Calculated properties

Crystal & Symmetry & Theory & Remark & Result \\
\hline
Mn24Al5 & I-43m & r²SCAN & - & largest site-resolved magnetic moment 3.40 μB; net magnetization 0.00 T; modulus of the electron spin polarization P(EF) 0.00 % \\
Hf₈MnTe₆ & Pmmn & r²SCAN & the magnetic order is undecided & largest site-resolved magnetic moment 2.88 μB; net magnetization 0.00 T; modulus of the electron spin polarization P(EF) 0.00 %; lowest energy among non-FM spin configurations, referenced to FM 0.0 meV per magnetic atom \\